| Compound | Case | Functional | Remark | Result |
|---|---|---|---|---|
| single gas-phase pair of neutral Tl atoms | lowest state found, referenced to the free atoms | scalar-relativistic PBE0 | not checked against measurements; lacks spin-orbit coupling, which matters here | interatomic potential energy U(r) at r = 1.2 Å 176.7 eV; interatomic potential energy U(r) at r = 1.3 Å 116.4 eV; interatomic potential energy U(r) at r = 1.4 Å 76.02 eV; interatomic potential energy U(r) at r = 1.5 Å 49.58 eV; interatomic potential energy U(r) at r = 1.6 Å 32.29 eV; interatomic potential energy U(r) at r = 1.8 Å 13.39 eV |
| pair of neutral Mo and Ag atoms in vacuum | lowest state found, referenced to the free atoms | scalar-relativistic LDA | not checked against measurements | interatomic potential energy U(r) at r = 0.3 Å 11514.8 eV; interatomic potential energy U(r) at r = 0.35 Å 7915.3 eV; interatomic potential energy U(r) at r = 0.4 Å 5450.1 eV; interatomic potential energy U(r) at r = 0.45 Å 3862.0 eV; interatomic potential energy U(r) at r = 0.5 Å 2832.8 eV; interatomic potential energy U(r) at r = 0.6 Å 1621.8 eV |
| an isolated pair of neutral Si and Ni atoms | lowest electronic state found, relative to the separate atoms | scalar-relativistic PBE0 | not checked against measurements | interatomic potential energy U(r) at r = 1.8 Å -1.870 eV |
| an isolated pair of neutral Be and Fe atoms | lowest electronic state found, relative to the separate atoms | scalar-relativistic CCSD(T) | not checked against measurements; less sure, as one determinant describes the pair poorly | interatomic potential energy U(r) at r = 1.4 Å 3.205 eV; interatomic potential energy U(r) at r = 1.5 Å 2.317 eV |